Calculations on a Zn atom (neighbours O at 1.86, 1.87 and 1.94 Å; nearest metal Zn at 3.07 Å; 2.03 Å from the defect) at an O vacancy (charge +2; the missing O was bonded to 1 In and 3 Zn; nearest metals In at 2.0 Å, Zn at 2.0 Å, Zn at 2.3 Å, Zn at 3.1 Å and Zn at 3.2 Å) in a-InGaZnO4 at a low density of 4.75 g/cm³ with r²SCAN (remark: not checked against measurements; a learned potential made the glass; without the cell's charged background, about 0.2 eV higher per unit of positive charge; with the core hole its sign may differ) yield an initial-state Zn 1s binding-energy shift (relative to its element's mean in the defect-free film) of 0.93 eV and an initial-state Zn 1s binding-energy shift (relative to the same atom without the defect) of 1.33 eV. With ωB97M-V/SMD//B3LYP-D4, we obtain for the aqueous reaction H8F2O5Si5 (SMILES F[Si]1(F)O[SiH2]O[SiH2]O[SiH2]O[SiH2]O1) + H2O → SiF2(OH)(OSiH2OSiH2OSiH2OSiH2OH) (in pure water, 1 M undissociated molecules, continuum solvation only) (remark: checked against only a few measurements) a Gibbs energy of reaction at 25 °C of 22.4 kJ/mol and an electronic energy of reaction of -9.8 kJ/mol. Calculations on outward hopping of atomic F at the Rh(111) facet (1.8 F atoms/nm², from its most stable site 2.15 to 4.3 Å deep to that on the surface) with BEEF-vdW on rescaled rev-vdW-DF2 geometries (remark: not checked against measurements; metastable, as a structure with a displaced host atom lies lower; a lower minimum on the inner side makes the barrier from there higher; the saddle leads to a state with a displaced host atom) yield an overall barrier (without zero-point energy) of 1.41 eV. With rev-vdW-DF2, we obtain for the band of the bend of OH bonded to Si (mixed with the Si-O stretch of OH bonded to Si; motion of the slab's own bonds; the highest in wavenumber of 4 such; one mode per cell) at the reacting site after the step O-H* + O-MoCl4* → (O)2MoCl3* + HCl (earlier: MoCl5 binds at O-H and loses Cl as HCl) on amorphous SiO2 with 4.1 OH per nm² (1.5 nm² cell) (remark: not checked against measurements; one small patch, and a learned potential made the glass; the product may have lower forms) an infrared intensity (per cell, field normal to the surface) of 46 km/mol. Calculations on substitutional P on the O site in monoclinic hafnium(IV) oxide (P21/c) (O sublattice position coordinated by 4 Hf atoms, mean separation 2.20 Å, total spin magnetization 0 μB (charge state +5), 1 μB (charge state +4), metastable state of the +5 defect) with DD-r2SCAN (remark: it has rearranged away from the named sites; one charge is never the lowest (negative U); an unsure charge correction; such values missed their lab check) yield a relaxation energy (charge +5, from the geometry of charge +4) of 2.15 eV and a relaxation energy (charge +4, from the geometry of charge +5) of 2.51 eV. With ωB97M-V//ωB97X-D3(BJ), we obtain for gaseous Ni(MeCp) (name: (methylcyclopentadienyl)nickel) (remark: a ground state's spin is unsure) a change in the cation's energy on relaxing from the neutral's geometry of -0.04 eV and a change in the anion's energy on relaxing from the neutral's geometry of -0.04 eV. With RPBE on rescaled r2SCAN geometries, we obtain for a freestanding (110) thin film (t = 1.35 nm) of wolfram (W) (Im-3m) (at 300 K, for charge transport in the [1-1-1] direction in a slab of 6 atomic planes) (remark: not checked against measurements) a ballistic conductance per width of 18.9 G₀/nm, a ballistic conductance per cross-sectional area of 1.08 ×10¹⁵ S/m², a ratio to the bulk's ballistic conductance per area of 1.25 and a ratio to the bulk's conductivity (at the same constant relaxation time) of 1.02. Calculations on the gas-phase ion-pair process e⁻ + SO(OH) → SO⁺ + OH⁻ + e⁻ with r2SCAN-D4//ωB97X-D3(BJ) (remark: not checked against measurements) yield a thermochemical threshold energy at 0 K of 11.78 eV. With r2SCAN-D4/SMD//B3LYP-D4, we obtain for the rupture of the Si–N linkage upon OH⁻ attack on Si(NHSiH3)(NH2)2–NH2 (a molecular model of silicon nitride) in aqueous media (associative pathway, 3 additional explicit waters, etchant concentration 1 mol/L) (remark: this method missed its lab check; the change with temperature is unreliable; ωB97M-V's Si-N barriers are far below those from measured etch rates) a log10 of the Eyring rate per bond in s⁻¹ (80 °C, 1 mol/L of etchant) of 2.6. Calculations on thermal ALD of PtSi on Si-terminated PtSi(011) (axes b < a < c) from Pt(CH3)2(cod), then SiH3CH3 (doses: 10 Pa for 2 s then 100 Pa for 10 s, with 5 s purges, cod: 1,5-cyclooctadiene) with a mean-field microkinetic model on RPBE//rev-vdW-DF2 (worse than guessing on published processes) (remark: this model missed its lab check; growth from the precursor alone may be false; the model has no sink for the precursor's carbon, so any that stays limits growth; saturation is unsure, as dense layers rebuild the surface; no growth of PtSi, with solid C favoured; that may be false, as this functional puts deposition too far uphill; not yet steady) yield a net Pt growth per cycle (200 °C) of 0.00 atoms/nm², a net Si growth per cycle (200 °C) of 0.00 atoms/nm², a net Pt growth per cycle (300 °C) of 0.0075 atoms/nm² and a net Si growth per cycle (300 °C) of 0.0075 atoms/nm². Calculations on the wet-etch step in which HCl in water breaks the Ge-O bond of the GeO2 cluster model GeCl3-OGeH3 (3 extra explicit H2O, [preassociated etchant] = 1 M, associative mechanism) with PBE0-D3(BJ)/SMD//B3LYP-D4 (remark: this method missed its lab check) yield a Gibbs energy barrier at 25 °C (largest rise from the reactants or any minimum reached first) of 59.1 kJ/mol and a log10 of the Eyring rate per bond in s⁻¹ (25 °C, 1 mol/L of preassociated etchant) of 2.4. Calculations on the reaction N-H* + APTES → N-Si(OEt)2(C3H8N)* + EtOH (APTES = (3-aminopropyl)triethoxysilane) on amorphous Si3N4 with 4.3 NH2 and 4.3 NH per nm² (1.16 nm² cell) with HSE06-D3(BJ)//r2SCAN+rVV10 (remark: r2SCAN+rVV10 missed its lab check on barriers; a higher saddle may lie on the way; its edge-sharing tetrahedra may be unusually reactive; one patch of a glass that a learned potential made; the slab has a lower form) yield a transition-state energy (relative to the separated reactants) of 0.04 eV. With r²SCAN, we obtain for Si:Ga (Fd-3m, 3.12 at.% substitutional, N_Ga = 1.5×10²¹ cm⁻³) (neutral dopants arranged periodically, cell fixed to the undoped r2SCAN cell) a mean linear lattice strain if the cell were freed of 0.139 % and a linear lattice strain per dopant density of 0.90 Å³. Calculations on a vacancy on the Al sublattice neighboring a vacancy on the O sublattice in alpha-aluminum(III) oxide (R-3c) (global-minimum configuration found for each charge state) with HSE06 (remark: not checked against measurements) yield a relaxation volume (charge +1, Fermi level at the valence band top) of 4.7 Å³ and a relaxation volume (charge +1, Fermi level at the conduction band bottom) of 12.9 Å³. Calculations on the reactant complex of the gas-phase protolysis IrCl3 + HI → IrCl2I + HCl (triplet) with ωB97X-D3(BJ) yield an entropy at 298 K and 1 bar relative to the separated reactants of -136.8 J/(mol K), a total Hirshfeld charge on the first reactant's atoms of -0.36 e and a net spin population on the first reactant's atoms of 1.95. Calculations on the aqueous conversion of [VO2(C2O4)(H2O)]⁻ (distorted trigonal bipyramidal, singlet, ligand bound by 2 carboxyl O) to [VO2(C2O4)(H2O)2]⁻ (octahedral, singlet, ligand bound by 2 carboxyl O) (balanced by liquid water; ligand, in any protonation state: oxalate) with PBE0-D3(BJ)/SMD//B3LYP-D4 with no outer waters (remark: not checked against measurements) yield a standard Gibbs energy change at 25 °C of 24.9 kJ/mol. With r²SCAN, we obtain for a Zn atom (bonded to 4 O; 2.46 Å from the defect) at an O vacancy (charge 0; the missing O was bonded to 2 Ga and 1 Zn; nearest metals Ga at 1.6 Å, Ga at 1.8 Å, Zn at 2.5 Å, Ga at 3.0 Å and Ga at 3.3 Å) in amorphous Ga-Zn oxide (Ga:Zn = 5:1) (remark: such values missed their lab check; a learned potential made the glass) a quadrupole coupling C_Q of ⁶⁷Zn of 25.5 MHz and a field-gradient asymmetry η of 0.45. With r2SCAN-D4//PBE0-D3(BJ), we obtain for the gas-phase reaction GeMe3(StBu) → GeMe3(SH) + Me2C=CH2 (remark: not checked against measurements) an activation enthalpy at 298 K (one step) of 204.1 kJ/mol. Calculations on a substitutional Ca atom in carbon (C) (Fd-3m) (charge state -1, 1 unpaired electron, free-carrier scattering neglected) with HSE06 (partly with r2SCAN force constants) + T-matrix and Boltzmann transport (remark: the same calculation in r2SCAN missed its lab check on dopants that give free carriers; leaves out scattering by the defect's spin or reorientation; rough, as it's largely extrapolated to long waves; from a small supercell, whose images affect the defect strongly) yield a lattice thermal conductivity at 300 K (1e21 defects/cm³) of 139 W/(m K). Calculations on an O atom (bonded to 1 In and 3 Zn; 3.67 Å from the defect) at an O vacancy holding two H (charge +2; as one H on metal and a hydroxyl; the missing O was bonded to 1 In and 3 Zn; nearest metals Zn at 1.9 Å, Zn at 2.2 Å, In at 2.3 Å, Zn at 2.8 Å and Zn at 3.1 Å) in amorphous indium zinc oxide with an atomic In:Zn ratio of 1:5 with r²SCAN (remark: such values missed their lab check; a learned potential made the glass) yield a quadrupole coupling C_Q of ¹⁷O of -2.97 MHz and a field-gradient asymmetry η of 0.47. Calculations on the (21-33) TB in hcp-Os with LAK + Landauer transport (remark: the same calculation in r2SCAN missed its lab check) yield a specific resistance of 0.966 fΩ m², a mean electron reflection probability of 56.3 % and a Landauer conductance per area of 0.5831 ×10¹⁵ S/m². With HSE06-D3(BJ)//r2SCAN+rVV10, we obtain for (tert-butyl)phosphine adsorbed on Si(100)-(2×1):Cl with one Cl per dimer atom (1.18 nm² supercell) (remark: not checked against measurements) a molecular adsorption energy (negative if bound) of -0.32 eV. Calculations on an O atom (bonded to 2 In and 1 Ga; 3.27 Å from the defect) at interstitial H (charge -1; as H on metal; nearest metals In at 1.8 Å, Ga at 2.4 Å, In at 2.6 Å, In at 3.2 Å and Zn at 3.4 Å) in amorphous In-Ga-Zn oxide (In:Ga:Zn = 2:1:1) with LAK on r2SCAN geometries (remark: such values missed their lab check; a learned potential made the glass; usually not the lowest form at this charge; includes a lasting rearrangement of the glass) yield a quadrupole coupling C_Q of ¹⁷O of 5.11 MHz. Calculations on the gas-phase dissociative ionization e⁻ + HfCp2H → HfCp2 + H⁺ + 2 e⁻ with r2SCAN-D4//ωB97X-D3(BJ) (remark: not checked against measurements; a ground state's spin is unsure) yield a thermochemical threshold energy at 0 K of 16.88 eV.